Within HSE06+D3, ordered Hf0.25Zr0.75Cl2 [R3m, #160] is found to have a frequency of the highest optical mode at Γ in the computed cell of 349.0 1/cm and a ZrCl2–HfCl2 mixing energy (R3m endmembers as reference) of 0.079 meV per atom. CaYCdAg [F-43m] was studied in PBEsol, where its elastic stiffness coefficient c44 equals 34.11 GPa, its free-carrier plasma energy averaged over all directions equals 4.527 eV, its bulk resistivity × MFP, directional mean equals 13.51 10⁻¹⁶ Ω m², its isotropic Poisson ratio (VRH) equals 0.303, its polycrystalline longitudinal elastic wave velocity vl equals 3.838 km/s and its transverse elastic wave velocity in the polycrystal equals 2.042 km/s. Within PET-OMAD-S (machine-learned potential), ZnNa2GeCl6 [R3, #146] (remark: without LO-TO splitting) is found to have a highest optical phonon frequency at Γ of 339 1/cm. Within MACE-MPA-0 (machine-learned potential), W3Ta [P2/m, #10] (remark: without LO-TO splitting) is found to have a highest optical phonon frequency at Γ of 196 1/cm.